We ran DFT-r2SCAN on Mg2AuGa3 (Pmm2, orthorhombic) and found that its elastic stiffness constant C44 is 38.8 GPa, its elastic stiffness constant C55 is 0.2 GPa and its elastic stiffness constant C66 is 13.7 GPa.
When InMoO4 (P-3m1) is calculated with r2SCAN+U, the elastic stiffness constant C11 is 90.2 GPa, the elastic stiffness constant C12 is 46.8 GPa, the elastic stiffness constant C13 is 21.0 GPa, the elastic stiffness constant C33 is 38.6 GPa, the elastic stiffness constant C44 is 12.9 GPa and the elastic stiffness constant C14 is 2.7 GPa.
We ran DFT-r2SCAN on La2Ga4O9 (Pbam, orthorhombic) and found that its elastic stiffness constant C11 is 191 GPa, its elastic stiffness constant C12 is 87.3 GPa, its elastic stiffness constant C13 is 74.4 GPa, its elastic stiffness constant C22 is 174 GPa, its elastic stiffness constant C23 is 77.3 GPa and its elastic stiffness constant C33 is 230 GPa.
When NdTaO4 (neodymium tantalate) (P21/c, monoclinic) is calculated with DFT-r2SCAN, the elastic stiffness constant C11 is 204 GPa, the elastic stiffness constant C12 is 91.6 GPa, the elastic stiffness constant C13 is 88.5 GPa, the elastic stiffness constant C22 is 298 GPa, the elastic stiffness constant C23 is 131 GPa and the elastic stiffness constant C33 is 293 GPa.
When CsRb3Cd2Pb2 (Pm, monoclinic) is calculated with DFT-r2SCAN, the elastic stiffness constant C11 is 18.8 GPa, the elastic stiffness constant C12 is 6.5 GPa, the elastic stiffness constant C13 is 10.9 GPa, the elastic stiffness constant C22 is 18.1 GPa, the elastic stiffness constant C23 is 9.9 GPa and the elastic stiffness constant C33 is 17.1 GPa.
We ran DFT-r2SCAN on Tm3Cu4Ge4 (Immm, orthorhombic) and found that its elastic stiffness constant C11 is 217 GPa, its elastic stiffness constant C12 is 74.5 GPa, its elastic stiffness constant C13 is 55.2 GPa, its elastic stiffness constant C22 is 194 GPa, its elastic stiffness constant C23 is 60.1 GPa and its elastic stiffness constant C33 is 223 GPa.
When Ca3MoO6 (P21/c, monoclinic) is calculated with DFT-r2SCAN, the elastic stiffness constant C44 is 72.7 GPa, the elastic stiffness constant C55 is 59.9 GPa, the elastic stiffness constant C66 is 70.5 GPa, the elastic stiffness constant C15 is 0.2 GPa, the elastic stiffness constant C25 is -17.3 GPa and the elastic stiffness constant C35 is 20.5 GPa.
We ran DFT-r2SCAN on YMg3Ag (P21/m, monoclinic) and found that its elastic stiffness constant C44 is 6.1 GPa, its elastic stiffness constant C55 is 26.8 GPa, its elastic stiffness constant C66 is 12.8 GPa, its elastic stiffness constant C15 is -1.8 GPa, its elastic stiffness constant C25 is 0.3 GPa and its elastic stiffness constant C35 is -5.8 GPa.
We ran DFT-r2SCAN on Gd5Y11O24 (P1, triclinic) and found that its elastic stiffness constant C44 is 65.8 GPa, its elastic stiffness constant C55 is 59.6 GPa, its elastic stiffness constant C66 is 59.6 GPa, its elastic stiffness constant C14 is -0.3 GPa, its elastic stiffness constant C15 is 0.0 GPa and its elastic stiffness constant C16 is -0.3 GPa.
When C6H6IKO4S (P21/c, monoclinic) is calculated with r2SCAN+rVV10, the elastic stiffness constant C44 is 9.9 GPa, the elastic stiffness constant C55 is 7.8 GPa, the elastic stiffness constant C66 is 7.6 GPa, the elastic stiffness constant C15 is -0.8 GPa, the elastic stiffness constant C25 is 1.0 GPa and the elastic stiffness constant C35 is -0.5 GPa.
When ZnSe (zinc(II) selenide) is calculated with DFT-r2SCAN, the elastic stiffness constant C11 is 90.1 GPa, the elastic stiffness constant C12 is 52.7 GPa and the elastic stiffness constant C44 is 41.4 GPa. Experimentally, it has a C11 of 85 GPa (cubic, single crystal, 298 K), a C12 of 48.8 GPa (cubic ZnS structure) and a C44 of 44.05 GPa (cubic, single crystal, 298 K, constant E).
When YCo2NiGa4 (R-3m, rhombohedral) is calculated with DFT-r2SCAN, the elastic stiffness constant C11 is 228 GPa, the elastic stiffness constant C12 is 82.4 GPa, the elastic stiffness constant C13 is 56.0 GPa, the elastic stiffness constant C33 is 170 GPa, the elastic stiffness constant C44 is 65.0 GPa and the elastic stiffness constant C14 is -35.9 GPa.
We ran DFT-r2SCAN on Na3Nd(BO3)2 (P21/c, monoclinic) and found that its elastic stiffness constant C11 is 171 GPa, its elastic stiffness constant C12 is 31.6 GPa, its elastic stiffness constant C13 is 42.1 GPa, its elastic stiffness constant C22 is 103 GPa, its elastic stiffness constant C23 is 54.5 GPa and its elastic stiffness constant C33 is 102 GPa.
When Nb5Mo4Al (P4/mmm, tetragonal) is calculated with DFT-r2SCAN, the elastic stiffness constant C11 is 350 GPa, the elastic stiffness constant C12 is 137 GPa, the elastic stiffness constant C13 is 136 GPa, the elastic stiffness constant C33 is 323 GPa, the elastic stiffness constant C44 is 59.7 GPa and the elastic stiffness constant C66 is 68.1 GPa.
We ran DFT-r2SCAN on LuPtIn (P-62m, hexagonal) and found that its elastic stiffness constant C11 is 174 GPa, its elastic stiffness constant C12 is 103 GPa, its elastic stiffness constant C13 is 97.2 GPa, its elastic stiffness constant C33 is 131 GPa and its elastic stiffness constant C44 is 57.2 GPa.
When NbRuRhGe (I-4m2, tetragonal) is calculated with DFT-r2SCAN, the elastic stiffness constant C11 is 292 GPa, the elastic stiffness constant C12 is 246 GPa, the elastic stiffness constant C13 is 185 GPa, the elastic stiffness constant C33 is 369 GPa, the elastic stiffness constant C44 is 54.3 GPa and the elastic stiffness constant C66 is 161 GPa.
When LaNiZn3 (Cmcm) is calculated with DFT-r2SCAN, the elastic stiffness constant C44 is 21.1 GPa, the elastic stiffness constant C55 is 34.7 GPa and the elastic stiffness constant C66 is 28.9 GPa.
When BaZnGaF7 (P21/c, monoclinic) is calculated with DFT-r2SCAN, the elastic stiffness constant C46 is 9.6 GPa.
When Zn2GaCr3Se8 (R-3m, rhombohedral) is calculated with DFT-r2SCAN, the elastic stiffness constant C11 is 131 GPa, the elastic stiffness constant C12 is 51.0 GPa, the elastic stiffness constant C13 is 44.8 GPa, the elastic stiffness constant C33 is 142 GPa, the elastic stiffness constant C44 is 32.9 GPa and the elastic stiffness constant C14 is 9.5 GPa.
When NaCaLaF6 (P3, trigonal) is calculated with DFT-r2SCAN, the elastic stiffness constant C15 is 1.6 GPa.
We ran DFT-r2SCAN on Mg5Pt4Ge (P4/mmm, tetragonal) (remark: elastically unstable) and found that its elastic stiffness constant C11 is 93.4 GPa, its elastic stiffness constant C12 is 140 GPa, its elastic stiffness constant C13 is 93.3 GPa, its elastic stiffness constant C33 is 133 GPa, its elastic stiffness constant C44 is 67.5 GPa and its elastic stiffness constant C66 is 73.8 GPa.
When Sr2ScAsO6 (Fm-3m, cubic) is calculated with DFT-r2SCAN, the elastic stiffness constant C11 is 322 GPa, the elastic stiffness constant C12 is 97.9 GPa and the elastic stiffness constant C44 is 114 GPa.
When Fe2Si (diiron silicide) (P-3m1, trigonal) is calculated with DFT-r2SCAN, the elastic stiffness constant C11 is 458 GPa, the elastic stiffness constant C12 is 155 GPa, the elastic stiffness constant C13 is 123 GPa, the elastic stiffness constant C33 is 457 GPa, the elastic stiffness constant C44 is 140 GPa and the elastic stiffness constant C14 is -25.3 GPa.
We ran DFT-r2SCAN on Ni6Zn5Al (P2/m, monoclinic) and found that its elastic stiffness constant C46 is 22.1 GPa.